First-principles data

Task: estimate the r2SCAN+rVV10 on r2SCAN geometries result for decohesion between adjacent (001) planes in Ga2O3 (C2/m, #12) (β-Ga2O3 structure, b < c < a, β = 104°, cleaved between atomic layers 0.71 Å apart, both surfaces O-terminated) (remark: not checked against measurements).
Answer: rigid work of separation (both faces together, unrelaxed) 5.27 J/m² and peak traction (in rigid separation, estimated at r2SCAN's peak opening) 35.8 GPa

Task: estimate the PBEsol result for the bcc Mo(110) metal-to-metal contact with an interfacial layer of melt-quenched W2N, ca. 10 Å thick (3 small samples computed, value for the lowest in energy, bottom layer written first and top layer last, close-packed atomic rows parallel) (remark: the same calculation in r2SCAN missed its lab check; a learned potential made the glass; the film has reacted with the leads).
Answer: rigid work of separation (at the weakest rigid cut) 5.29 J/m², relaxed work of separation (at the weakest rigid cut) 4.22 J/m², rigid work of separation (between the lower Mo and the W2N) 5.39 J/m² and rigid work of separation (between the W2N and the upper Mo) 5.89 J/m²